Simulation summary

Task: estimate the hybrid DFT (HSE06) result for the (101) surface plane of tetragonal HfO2 (11.7 Å thick film).
Answer: calculated direct gap Eg,dir 6.068 eV
As measured, bulk HfO2 (phase not stated) has a smallest direct gap of 5.9 eV.

Task: estimate the r²SCAN+D3(BJ) result for the In_Ta defect (site 1 of 2) in 4H(b)-TaSe2 (1 in every 16 substituted) (remark: doubtful: the cells may differ in a second way, such as a distortion that only some of them made, so their differences needn't come from the stated change).
Answer: average DOS within approximately ±0.4 eV of the Fermi level 0.470 states/eV per atom

Q: What does hybrid DFT (HSE06) give for the (11-20) surface of TaTi2O6 (P-31m) (9.9 Å film)?
A: The magnetic moment is 0.11 μ_B/atom.

Q: What does PBEsol+DMFT give for Hf3Ir3Co3AlIn2 (Imm2, orthorhombic)?
A: The calculated band gap Eg is 0.00 eV.